| formula | symmetry | case | method | result |
|---|---|---|---|---|
| ordered In0.5Ga0.5Se0.25S0.75 | Fmm2, #42 | - | PET-OMat-S (machine-learned potential) | E_f -0.53 eV/atom |
| Fe1 K3 O2 | P41212, #92 | S_O, site fraction 1/8 | PBEsol | calculated widest DOS gap near the Fermi level EF 0.421 eV |